| crystal | symmetry | case | method | remark | result |
|---|---|---|---|---|---|
| AlTiN2 | I41/amd, tetragonal | one He atom captured by the N monovacancy, He surrounded by 2 Ti, 1 Al and 3 N | r²SCAN | not checked against measurements | binding energy Eb between the vacancy and the He interstitial (zero-point vibrations omitted, positive if binding is favourable) 1.43 eV; Eb of interstitial He to the vacancy (with ZPE, Eb > 0 for attraction) 1.48 eV |
| Ru substituting for Mo at the coincidence interface of tetragonal MoSi2(110) with β-Si3N4(0001) | - | most stable site, one solute atom per 0.53 nm², matched at 3:1 surface cells, rotated by 29.9°, Si3N4 strained by 3.1% and 2.8% | r²SCAN | an idealized interface, with no sites tried inside the Si3N4 | nearest Si neighbor distance of the Ru solute 2.43 Å; nearest Mo neighbor distance of the Ru solute 3.07 Å; nearest N neighbor distance of the Ru solute 3.33 Å; Bader charge of the Ru solute -1.03 e; Hirshfeld magnetic moment of the ruthenium solute 0.00 μB; Voronoi volume of the Ru solute 13.2 Å^3 |
| trigonally bonded (sp²) a-BN | - | reaction B-N + HCl → B-Cl + H-N of one molecule with one B-N bond, attack at the B of one BN3 unit, 1.44 Å bond taken as typical, leaving N shared by 3 B at 110° and 119° to this bond | PBE0-D3(BJ) on r2SCAN+rVV10 geometries | the glass is a bond-switching model; the highest of 2 saddles; a higher saddle may lie on the way | calculated gamma-point energy gap of the simulation cell at the TS geometry 4.06 eV |
| unsupported 6-cation-layer (001) slab cleaved from ferroelectric o-ZrO2 (Pca21) | - | polar axis ∥ c, 1×2 cell (53 Å²), OH⁻ adsorption on the (+) face and H⁺ adsorption on the (−) face, 2 each per cell | PBEsol on r2SCAN+rVV10 geometries | not checked against measurements; rough, as the bare film leaves this phase | reaction energy relative to the bare film per pair of charges added to the surfaces, with uptake of H2O (negative if favorable) -0.976 eV |
| pristine (110) facet of Nb | - | ordered monolayer of the thiol C6H6S (R-SH → RS* + ½ H2, R = phenyl), 5.21 molecules/nm², 2 per cell | BEEF-vdW on rev-vdW-DF2 geometries | this kind of calculation missed its lab check; such changes were mostly too negative | ΔWF upon coating -1.82 eV |
| 3C-SiC crystal (F-43m) with 1.5×10²¹ selenium atoms per cubic centimeter incorporated on 3.12% of its silicon sites | - | neutral dopants in a periodic supercell, lattice constants fixed at the undoped r2SCAN values, -43m site symmetry, without SOC | HSE06 on r2SCAN geometries | not checked against measurements; another form is close in energy, and other methods may prefer it | EF − EC (undoped host with the same number of electrons in jellium) 1.010 eV |
| amorphous 3:2:1 indium-gallium-zinc oxide | - | O atom (bonded to 3 In at 2.08 to 2.10 Å), melt-quench model no. 5, without defects | HSE06 on r2SCAN geometries | such values missed their lab check; a learned potential made the glass | electric quadrupole coupling constant C_Q of the O-17 nucleus 5.05 MHz |
| slab of AlN(10-10) with one NH2 adsorbed at each top-layer Al site and one H at each top-layer N site | - | etch step *Al + *NH + HF(g) + NH3(g) → *Al-F + *NH-H + NH3(g) (HF splitting its H-F bond over Al and NH, with NH3 as the proton's relay), 0.93 nm² surface cell | HSE06-D3(BJ)//r2SCAN+rVV10 | not checked against measurements; a barrierless path may exist; a higher saddle may lie on the way; other bonds change too; the saddle covers only a later part of the step; the saddle covers only part of the step | activation energy Ea of the reverse reaction from an intermediate 0.61 eV |
| Ge(110), with one H on each top Ge atom | - | etch step H(g) → H (on the site's own Ge), with the surface's Ge-Ge parted (the first reaction of H• near the Ge-Ge chain bond of (*Ge)(*GeH)2GeH), 1.36 nm² cell | r2SCAN+rVV10 | not checked against measurements | ΔE (separated reactants → product) -1.01 eV |
| α-AlF3(01-12) (CN = 5 site) | - | ligand transfer F* + SiBr4 → Br* + SiFBr3, which hands Br to a top Al atom (originally bonded to 5 F), 1.92 nm² surface cell | ωB97M-V//r2SCAN+rVV10 | not checked against measurements | energy of the most stable bound state found, relative to the separated reactants -1.30 eV |
| tantalum heminitride (Ta2N) | P-3m1, trigonal | free-standing (0001) nanofilm (thickness 1.96 nm), 12-atomic-layer slab, Ta-terminated on both sides, unrelaxed spacing of 1.26 Å to the subsurface N layer | RPBE on rescaled r2SCAN geometries | this method missed its lab check on elements' work functions | workfunction ϕ 4.76 eV |
| amorphous gallium zinc oxide with an atomic Ga:Zn ratio of 1:2 | - | Ga atom (bonded to 4 O at 1.81 to 1.88 Å) (the lower in coupling of 2 such), melt-quench model no. 3, without defects | r²SCAN | such values missed their lab check; a learned potential made the glass | ⁷¹Ga quadrupolar coupling constant C_Q -11.4 MHz; EFG asymmetry parameter η 0.68 |
| pristine (111) facet of Al | - | ordered monolayer of the alkyne C20H38 (R-C≡CH → RCC* + ½ H2, R = octadecyl), 4.15 molecules/nm², 2 per cell | r2SCAN+rVV10 on rev-vdW-DF2 geometries | not checked against measurements; a thicker slab binds a little more weakly | reaction energy per molecule relative to the uncoated surface and gas-phase molecules (negative = favorable) -1.97 eV |
| zinc-blende ZnS(110), with one H2S for each top Zn, a third of them split into SH and H | - | band of the rock of SH2 bonded to Zn (mixed with the wag of SH2 bonded to Zn; 3 modes per cell) at the reacting site before the step S-H* + SiMe3(NMe2) → S-SiMe3* + HNMe2, 1.2 nm² cell | r2SCAN+rVV10 | - | lowest harmonic normal-mode frequency within the band 584 cm^-1; highest harmonic frequency in the band 610 cm^-1 |
| low quartz (silicon(IV) oxide) | - | (Li_{i} + C_{O}) complex, M_tot = 2 μ_B at q = +1, M_tot = 1 μ_B at q = 0, metastable state at q = +1 | HSE06 | a lower electronic state was found; the pair isn't bound at some charges; such energies were too low in their lab check | vertical optical emission energy, conduction band to defect, charge +1 before capture 4.60 eV; vertical photoionisation energy for electron release from charge state 0 7.40 eV; vertical luminescence energy for valence-band hole capture, initial defect charge 0 0.43 eV; optical ionization energy (vertical) for hole detrapping from charge +1 3.23 eV |
| amorphous In-Ga oxide (In:Ga = 1:1) | - | Ga atom (neighbours O at 1.86, 1.88, 1.89, 1.97 and 1.98 Å; nearest metal Ga at 2.88 Å; 3.97 Å from the defect) at an O vacancy (charge +2; the missing O was bonded to 2 In and 1 Ga; nearest metals In at 2.1 Å, In at 2.7 Å, Ga at 3.0 Å, Ga at 3.0 Å and Ga at 3.2 Å) | r²SCAN | not checked against measurements; a learned potential made the glass; includes a lasting rearrangement of the glass; without the cell's charged background, about 0.2 eV higher per unit of positive charge; with the core hole its sign may differ | ΔEB(Ga 1s, initial state) with respect to the pristine-film Ga average -0.39 eV; defect-induced initial-state shift in the Ga 1s binding energy of the same atom -0.25 eV |